- rhombohedral LiInAsCl (11-20) surface (#160), 4.2 Å film: PBE+D4 electron affinity 3.18 eV
- rhombohedral CdMgSSe (11-20) surface (#160), 8.3 Å film: LDA electron affinity 4.16 eV
- rutile-type silica (110) surface, 15.0 Å film: r²SCAN electron affinity 3.76 eV [measured: SiO2 (phase not stated): electron affinity 0.9 eV]
- Hf2PS2Cl, sheet: GGA-PBEsol (remark: doubtful) electron affinity 5.22 eV